Calculated properties

- C26H20O4 (P-1, No. 2): r2SCAN+rVV10 formation energy -0.09 eV atom⁻¹
- CeCr2Al20 (Fd-3m, No. 227): r2SCAN meta-GGA formation energy -0.17 eV atom⁻¹
- Y2MnF8 (C2/m): r2SCAN+U formation energy -4.03 eV atom⁻¹
- Ca2Pt7Si12 (P-3, No. 147): r2SCAN meta-GGA formation energy -0.56 eV atom⁻¹
- Sr2CePaAs4 (P2/m, No. 10): r2SCAN+rVV10 formation energy -1.49 eV atom⁻¹
- RbAg2Pb2F7 (Immm, No. 71): r2SCAN meta-GGA formation energy -2.11 eV atom⁻¹
- Ca2CrAl3 (P63/mmc): r2SCAN meta-GGA formation energy -0.27 eV atom⁻¹
- Ac4RhIr2 (C2/m, No. 12): r2SCAN meta-GGA formation energy -0.69 eV atom⁻¹
- Rb4IrO5 (I4, No. 79): r2SCAN meta-GGA formation energy -1.29 eV atom⁻¹
- C7H12ClNO6 (P-1, No. 2): r2SCAN+rVV10 formation energy -0.68 eV atom⁻¹
- Sr6MnN5 (P63/mcm, No. 193): r2SCAN meta-GGA formation energy -0.80 eV atom⁻¹
- Ti2Ni4Cu3 (P-3m1, No. 164): r2SCAN meta-GGA formation energy -0.23 eV atom⁻¹
- Ca3Ce2HfP6 (C2/m): r2SCAN meta-GGA formation energy -1.49 eV atom⁻¹
- ordered Mg7In0.5Ga0.5 (P4/mmm, No. 123): r2SCAN meta-GGA formation energy -0.03 eV atom⁻¹
- AlSnBrCl4 (C2/m, No. 12): r2SCAN+rVV10 formation energy -1.46 eV atom⁻¹
- TlGa2I3 (I4/mmm, No. 139): r2SCAN+rVV10 formation energy -0.40 eV atom⁻¹
- Cs2TlRhBr6 (Fm-3m, No. 225): r2SCAN+rVV10 formation energy -1.26 eV atom⁻¹
- NiCoS4 (P21/c, No. 14): r2SCAN meta-GGA formation energy -0.44 eV atom⁻¹
- Ag4ZnAl7 (P-3m1): r2SCAN meta-GGA formation energy -0.01 eV atom⁻¹
- CrRh6Zn5 (Cmmm, No. 65): r2SCAN meta-GGA formation energy -0.41 eV atom⁻¹
- Zr3NbFe8 (R3m): r2SCAN meta-GGA formation energy -0.14 eV atom⁻¹
- Sr2ZnNpO6 (C2/m): r2SCAN meta-GGA formation energy -2.93 eV atom⁻¹
- AgPt4Te8 (F-43m, No. 216): r2SCAN+rVV10 formation energy -0.34 eV atom⁻¹
- Ga4SnTe7 (Pmn21, No. 31): r2SCAN+rVV10 formation energy -0.34 eV atom⁻¹
- LaRuZn (P21/c): r2SCAN meta-GGA formation energy -0.28 eV atom⁻¹
- La2MgIr3As4 (P-4m2): r2SCAN meta-GGA formation energy -0.93 eV atom⁻¹
- Cs2Sc2ZrS6 (C2/m): r2SCAN+rVV10 formation energy -2.01 eV atom⁻¹
- Na3Y2TiTe6 (C2/m): r2SCAN+rVV10 formation energy -1.36 eV atom⁻¹
- NaCeSnCl6 (P-31c): r2SCAN+U formation energy -2.00 eV atom⁻¹
- Cs3TeF8 (I-42m, No. 121): r2SCAN meta-GGA formation energy -2.57 eV atom⁻¹
- YCrGeO5 (Pbam): r2SCAN+U formation energy -2.78 eV atom⁻¹
- Ti2PdCu2 (P4/nmm): r2SCAN meta-GGA formation energy -0.32 eV atom⁻¹